Computed values

r2SCAN predicts that Sc6SbS4 in Cmcm, #63 has a resistivity times mean free path along worst axis of 37.6 ×10⁻¹⁶ Ω m².
r2SCAN predicts that LiAcPd2Ge2 in P-3m1, #164 has a resistivity times mean free path along worst axis of 19.4 ×10⁻¹⁶ Ω m².
r2SCAN gives VMoSi in P-62m, #189 a resistivity times mean free path along worst axis of 41.1 ×10⁻¹⁶ Ω m².
r2SCAN predicts that FeSb2 in Pnnm has a resistivity times mean free path along worst axis of 114 ×10⁻¹⁶ Ω m².
r²SCAN+rVV10 gives La3As2Se in P-3m1, #164 a resistivity times mean free path along worst axis of 33.0 ×10⁻¹⁶ Ω m².
r2SCAN predicts that IrCuB in Fdd2, #43 has a resistivity times mean free path along worst axis of 48.3 ×10⁻¹⁶ Ω m².
r2SCAN gives Mn2Pd2Au in C2/m, #12 a resistivity times mean free path along worst axis of 28.0 ×10⁻¹⁶ Ω m².
r2SCAN gives AgAu6Zn4 in I-42m a resistivity times mean free path along worst axis of 16.4 ×10⁻¹⁶ Ω m².
r2SCAN gives Sc2PdGe3 in Cm, #8 a resistivity times mean free path along worst axis of 20.9 ×10⁻¹⁶ Ω m².
r2SCAN gives NiPdSb in P4/nmm a resistivity times mean free path along worst axis of 14.2 ×10⁻¹⁶ Ω m².
r2SCAN predicts that Mg6ZnBi in Amm2, #38 has a resistivity times mean free path along worst axis of 16.9 ×10⁻¹⁶ Ω m².
r2SCAN gives MnRh5S in P4/mmm, #123 a resistivity times mean free path along worst axis of 10.5 ×10⁻¹⁶ Ω m² and a spin polarisation of current of -9 %.
r2SCAN gives Rh4Sn3Sb in Pm, #6 a resistivity times mean free path along worst axis of 33.5 ×10⁻¹⁶ Ω m².
r2SCAN predicts that YNiSi3 in I4mm has a resistivity times mean free path along worst axis of 27.5 ×10⁻¹⁶ Ω m².
r2SCAN predicts that FeNi14Rh in Amm2, #38 has a resistivity times mean free path along worst axis of 11.1 ×10⁻¹⁶ Ω m² and a spin polarisation of current of 60 %.
r2SCAN predicts that LaNi5Si2 in Immm has a resistivity times mean free path along worst axis of 23.9 ×10⁻¹⁶ Ω m².
r2SCAN gives NiPd2Sn8 in P-1, #2 a resistivity times mean free path along worst axis of 19.0 ×10⁻¹⁶ Ω m².
r2SCAN predicts that BaCoZnGa2 in P4/mmm has a resistivity times mean free path along worst axis of 40.2 ×10⁻¹⁶ Ω m² and a spin polarisation of current of 40 %.
r²SCAN+U gives Sr3NiIr2O9 in P-3m1, #164 a resistivity times mean free path along worst axis of 114 ×10⁻¹⁶ Ω m² and a spin polarisation of current of -100 %.
r2SCAN gives V2RhAu in P4/mmm a resistivity times mean free path along worst axis of 10.5 ×10⁻¹⁶ Ω m².
r2SCAN predicts that Ca3PdGa3Sn2 in P-62m, #189 has a resistivity times mean free path along worst axis of 25.6 ×10⁻¹⁶ Ω m².
r2SCAN predicts that Zr2Nb in C2/m, #12 has a resistivity times mean free path along worst axis of 13.0 ×10⁻¹⁶ Ω m².
r2SCAN predicts that Pt3GeBi2 in Cmcm, #63 has a resistivity times mean free path along worst axis of 19.4 ×10⁻¹⁶ Ω m².
r2SCAN predicts that Ca2Ir2Ge2C in C2/m has a resistivity times mean free path along worst axis of 45.8 ×10⁻¹⁶ Ω m².